Computed values

| crystal | space group | case | method | remark | result |
|---|---|---|---|---|---|
| Ti(CH₃C(CH₂)CH₃)I3* → TiI₃* + CH₃C(CH₂)CH₃* on the Al-terminated Al₃Ti(110) surface | - | - | optB88-vdW//rev-vdW-DF2 | the same calculation in rev-vdW-DF2 missed its lab check; the saddle has no imaginary mode on a rigid slab | intrinsic activation energy of the surface step, from the adsorbed reactant 0.23 eV |
| Ru_Si in CoSi(100) (Co/Si-terminated, site depth 4.4 Å) | - | - | rev-vdW-DF2 | this method missed its lab check on pure metals; the clean slab may be magnetic | formation energy of substitutional Ru on the Si site (referenced to the elemental solids) 2.69 eV |
| gaseous tris(acetylacetonato)indium (In(acac)3) | - | O atom (bonded to C and In; one of 6 alike), isolated molecule | PBEsol ΔSCF on r2SCAN+rVV10 geometries | its lab check passed, but lacked some of these elements | O 1s core-electron binding energy (CEBE) relative to vacuum after calibration to a single measured line 536.86 eV; O 1s XPS peak shift in binding energy, referenced to O with 2 bonded H neighbours in H₂O vapour -3.04 eV |
| IGZO | P2/m, no. 10 | Mg_Zn–Li_Zn, Ga and Zn ordered in rows, charge -1, atom: Li with 5 O at 1.95 to 2.45 Å, part of the defect | r2SCAN meta-GGA | - | Li Bader charge q (ground state) 0.86 e |
| gaseous Pd(OAc)2 | - | name: bis(acetato)palladium | binary-encounter-Bethe (BEB) theory on Hartree-Fock orbitals with an ωB97M-V threshold | not checked against measurements; Hartree-Fock's electronic state may differ from DFT's | maximum total EI cross section 18.2 Å²; electron kinetic energy at the ionisation cross-section peak (E_peak) 93 eV |
| gaseous CF3CH2⁻ | - | singlet, anion of: 2,2,2-trifluoroethyl radical | ωB97X-D3(BJ) | - | separation between the carbon atoms 1.424 angstrom; C–H bond length 1.091 angstrom; minimum C-F bond length 1.380 angstrom; longest C–F bond length 1.460 angstrom |
| SiH(NMe2)3 adsorbed on amorphous SiO2 with 4.1 Si-CH3 per nm² | - | coverage 0.69 per nm², intact | r2SCAN+rVV10 in VASP | not checked against measurements; one small patch, and a learned potential made the glass | adsorption energy E_ads (negative = exothermic) -0.68 eV |
| an adatom of F on free-standing monolayer InSe | - | - | rev-vdW-DF2 | the same atoms are lower as another defect; not checked against measurements | binding energy of the free neutral atom to the sheet (positive if bound) 2.53 eV |
| self-trapped holes (a peroxide at charge +2) in amorphous Ga-Zn oxide (Ga:Zn = 5:1) | - | charge +2, as a peroxide ion, with O bonded to Ga at 1.90 Å, Ga at 2.10 Å, and O bonded to Ga at 1.98 Å, Ga at 2.01 Å | r2SCAN meta-GGA | a learned potential made the glass | d(O–O) 1.480 angstrom; highest harmonic vibrational frequency of the defect atoms (host fixed) 864 1/cm; mean atoms-in-molecules (AIM) charge of that oxygen -0.70 e |
| the aqueous cleavage of the Si-O bond of SiF3-OSi(OH)3 (a cluster model of SiO2) by F⁻ | - | 3 further explicit waters, etchant at 1 mol/L, associative path | ωB97M-V/SMD//B3LYP-D4 | this method missed its lab check | G(TS4) − G(separated reactants) for Si-O cleavage at 25 °C -12.9 kJ mol⁻¹; Gibbs energy ΔG of the post-reactive complex relative to the reactants at infinite separation (25 °C) -30.5 kJ mol⁻¹ |
| bond scission of adsorbed CHOH that gives HCO* and H* on nickel (111) | - | - | optB88-vdW//rev-vdW-DF2 | not checked against measurements | ΔrE for separately adsorbed species -0.54 eV |
| gas-phase reaction SeH(OiPr) → Se + iPrOH | - | - | CCSD(T)//PBE0-D3(BJ) | not checked against measurements | enthalpy change of the reaction at 298 K 89.9 kJ mol⁻¹ |
| Ru_Ni in NiAl(110) (Al/Ni-terminated, site depth 0.2 Å) | - | - | rev-vdW-DF2 | - | vertical position of Ru above the clean surface's outermost atoms -0.12 angstrom; off-site displacement of Ru 0.08 angstrom; shortest Ru–Al distance 2.47 angstrom; shortest Ru–Ni distance 2.88 angstrom; Bader charge of the ruthenium atom -2.32 e; maximum atomic displacement d_max in the host 0.05 angstrom |
| CH₂CCHCH on Ir(111) | - | - | optB88-vdW//rev-vdW-DF2 | the same calculation in rev-vdW-DF2 missed its lab check | formation energy relative to CH₄(g) and H₂(g) 3.22 eV |
| AlAu | P2₁/m, no. 11 | Clᵢ, cell with β = 92° | RPBE + defect scattering theory | not checked against measurements; a host atom left its site as it relaxed; may depend on the cell's size | average residual resistivity per at.% over crystal directions, dilute limit 26.0 μΩ cm per at.% |
| germanium | Fd3̄m, no. 227 | Co interstitial at the Lomer dislocation, Burgers vector 1/2⟨110⟩, line along ⟨110⟩, glide plane (001), core structure: 5/7 ring, one defect per 16.1 Å of line | r2SCAN meta-GGA | the crystal between the cell's cores is strongly sheared | dNN(Co) at the dislocation core, q = +1 2.45 angstrom; q_Löwdin(Co) at the dislocation core, defect charge q = +1 0.80 e; Hirshfeld μ(Co), core site, charge state +1 1.78 Bohr magnetons; separation between the most favourable binding site and the centre of the dislocation core in charge state +1 4.9 angstrom; Voronoi excess volume, before segregation, of its most favourable core site at charge +1 4.6 % |
| neon–selenium neutral-atom pair in isolation | - | lowest electronic state found, classical scattering by the repulsive part of the potential, by centre-of-mass energy | scalar-relativistic LDA | not checked against measurements | diffusion cross-section Q⁽¹⁾ at E = 100 eV 2.73 Å²; diffusion cross-section Q⁽¹⁾ at E = 300 eV 1.66 Å²; diffusion cross-section Q⁽¹⁾ at E = 1000 eV 0.804 Å²; diffusion cross-section Q⁽¹⁾ at E = 3000 eV 0.364 Å² |
| non-crystalline In-Zn oxide of metal composition In:Zn = 1:3 | - | O atom (neighbours Zn at 1.93 Å (which has 4 O), Zn at 2.02 Å (4 O), Zn at 2.04 Å (4 O), Zn at 2.20 Å (4 O); H at 2.30 Å; 2.3 Å from the defect) with the most spin in its sphere at an O vacancy holding two H (charge +1; as two H on metals; the missing O was bonded to 4 Zn; nearest metals Zn at 1.7 Å, Zn at 2.0 Å, Zn at 2.5 Å, Zn at 3.2 Å and Zn at 3.5 Å) | HSE06 on r2SCAN geometries | a learned potential made the glass; the structure isn't a minimum in HSE06; this form is never the stable one in HSE06 | one-third of the trace of the ¹⁷O hyperfine tensor -33.0 MHz; oxygen-17 principal hyperfine parameter A of smallest magnitude 14.0 MHz; intermediate-magnitude principal value of the ¹⁷O hyperfine tensor 15.0 MHz; oxygen-17 principal hyperfine parameter A of largest magnitude -128 MHz |
| one CH₄ molecule on suspended single-layer h-BN with a tetravacancy (one N plus its three neighbors) whose 6 edge atoms are substituted with O | - | at the transition state for passing through | r2SCAN+rVV10 | - | 7th highest harmonic vibrational frequency of the guest with the sheet fixed 1383 1/cm; 8th highest harmonic vibrational frequency of the guest with the sheet fixed 1335 1/cm; 9th highest harmonic vibrational frequency of the guest with the sheet fixed 1329 1/cm; 10th highest harmonic vibrational frequency of the guest with the sheet fixed 508 1/cm; 11th highest harmonic vibrational frequency of the guest with the sheet fixed 462 1/cm; 12th highest harmonic vibrational frequency of the guest with the sheet fixed 408 1/cm |
| OH-terminated amorphous TiO₂ (4.1 OH nm⁻²) | - | reaction RuCpEt(CO)2 → Ru(C5H5)Et(CO)* + CO (RuCpEt(CO)2 = dicarbonyl(cyclopentadienyl)(ethyl)ruthenium), 1.46 nm² cell | r2SCAN+rVV10 | one patch of a glass that a learned potential made | Ru–O separation at the saddle point for the bond that forms 2.46 angstrom; Ru–C separation at the saddle point for the bond that breaks 2.50 angstrom; lower bound on the imaginary frequency along the reaction coordinate at the transition state 134 1/cm |
| hydroxylated m-ZrO₂(1̄11) (4.5 bridging OH nm⁻²) | - | reaction O-H* + (O)2Zr(NMe2)2* → (O)3Zr(NMe2)* + HNMe2 (later ligand exchange; following O-H* + Zr(NMe2)4 → O-Zr(NMe2)3* + HNMe2 and then O-H* + O-Zr(NMe2)3* → (O)2Zr(NMe2)2* + HNMe2; the grafted Zr is bonded to four O of the surface), 1.33 nm² cell | r2SCAN+rVV10 | - | zero-point correction to the activation barrier (from an intermediate) -0.10 eV |
| H interstitial near the SiO₂/Si(001) interface (model 3) | - | 8.3 Å into the Si from interface 1, bonded to 2 Si at charge +1, bonded to 1 Si at charge -1 | HSE06 hybrid DFT | one site in one model; this method missed its lab check; includes rebonding | 1D configuration coordinate offset ΔQ, charge states +1/-1 4.8 amu^½ Å |
| gas-phase ion-pair formation e⁻ + TiCl(OEt) → Ti(OEt)⁺ + Cl⁻ + e⁻ | - | - | r2SCAN-D4//ωB97X-D3(BJ) | not checked against measurements | 0 K thermochemical limit for the reaction 7.69 eV |
| half-cell reaction [MoO(OH)₂(H₂O)₃]⁺ + H⁺ + e⁻ → [Mo(OH)₃(H₂O)₃]⁺ in water | - | - | r2SCAN-D4/SMD//B3LYP-D4 with 12 explicit outer waters | the method's mean absolute error on like measurements is 0.30 V | standard-state reduction potential referenced to SHE -0.36 V |
| Co | P63/mmc | H migration by the interstitial mechanism, ferromagnetic, no tunneling, in the fastest direction, nearly isotropic, under 1 bar of H2, as if the solution stayed dilute and no compound formed | PBEsol + harmonic transition-state theory on rescaled RPBE geometries and vibrations | the same calculation in RPBE missed its lab check on activation energies | log10 P (permeability in atoms/m/s, T = 400 °C) 15.6; log10 P (permeability in atoms/m/s, T = 800 °C) 17.0 |
| clean Rh(111) | - | surface Rh atom (bonded to 9 Rh, and to Cl of the adsorbate; level with the adsorbate-free surface's top heavy atom; one of 6 alike) beside reacted WCl6 (split into Cl5W (on Rh) and Cl (on Rh)), coverage 1.01 per nm² | r2SCAN+rVV10 | other products may be lower | smallest bond length d(Rh–Rh) 2.63 angstrom; max. Rh-Rh bond distance 2.73 angstrom; d(Rh–Cl_ads) 2.43 angstrom |
| CH₃CCH₂ on Cu(111) | - | - | optB88-vdW//rev-vdW-DF2 | the same calculation in rev-vdW-DF2 missed its lab check | formation energy relative to CH₄(g) and H₂(g) 3.39 eV |
| reaction Mo((CH3)3CN)2(N(CH3)2)2* + O* → Mo(CH3C(CH2)(CH3)N)((CH3)3CN)(N(CH3)2)2* + OH* on Mo(110) precovered with 9.1 O per nm² | - | 1.75 nm² cell | harmonic transition-state theory on rev-vdW-DF2 | this method missed its lab check on clean surfaces' barriers; the layer rearranges into a higher form than its reference, and a lower one may exist; may be too fast, as any rise to the separated fragments isn't counted | log10 of the forward reaction rate per site in s⁻¹ at unit coverages and 200 °C -4.1; log10 of the forward reaction rate per site in s⁻¹ at unit coverages and 300 °C -1.1; log10 of the forward reaction rate per site in s⁻¹ at unit coverages and 400 °C 1.0 |
| amorphous indium gallium zinc oxide with an atomic ratio of In:Ga:Zn = 2:1:2 | - | O atom (neighbours Zn at 1.95 Å (which has 4 O), Zn at 1.96 Å (4 O), In at 2.16 Å (6 O), In at 2.51 Å (5 O)), defect-free, quenched sample 3, 1 eV broadening, energy scale calibrated to ZnO's measured peak | r2SCAN with a full core hole | such values missed their lab check; a learned potential made the glass | O K-edge absorption onset at a cross section of 0.25 Mb 531.38 eV; spectral centroid Ec of the oxygen K-edge absorption in the range 528 to 548 eV 538.58 eV; energy of the 1st of 4 peaks in the oxygen K-edge X-ray absorption spectrum 533.3 eV; photon energy of O K-edge absorption peak 2 of 4 536.8 eV; energy position of peak 3 of 4 in the O K-edge absorption spectrum 540.0 eV; O K-edge XAS peak position (4th of 4 peaks) 546.4 eV |
| zirconium silicon telluride | P4/nmm, no. 129 | r2SCAN structure | LAK + Boltzmann transport with a constant mean free path | not checked against measurements; without dispersion, so weakly bound layers or chains may lie too far apart | relative resistivity change in a transverse magnetic field (orbital effect, averaged over three axes, B times mean free path of 100 T nm) 3.4 %; relative resistivity change in a transverse magnetic field (orbital effect, averaged over three axes, B times mean free path of 1000 T nm) 110 %; longitudinal orbital MR (three-axis average, field × mean free path = 100 T nm) 2.7 %; longitudinal orbital MR (three-axis average, field × mean free path = 1000 T nm) 58 % |
| ring opening of adsorbed cyclo[SiSiSi] to adsorbed SiSiSi on Ru(0001) | - | - | RPBE//rev-vdW-DF2 | an adsorbate's atoms are at most weakly bonded to each other | intrinsic activation energy of the surface step, from the adsorbed reactant 0.43 eV |
| Cl/Al(100) with 9.4 Cl atoms nm⁻² adsorbed on the originally clean surface | - | reaction 1/2 Cl2(g) → Cl(surface), 1.27 nm² cell | r2SCAN+rVV10 | this method missed its lab check; a rebuilt layer, which a real surface needn't reach | coverage-averaged reaction energy, 0 → this coverage -2.40 eV; coverage-averaged reaction energy, 6.3 nm⁻² → this coverage -2.41 eV |